First-principles data

Mg2In2S3Te2 [P-3m1]; BEEF-vdW; compression modulus: 20 GPa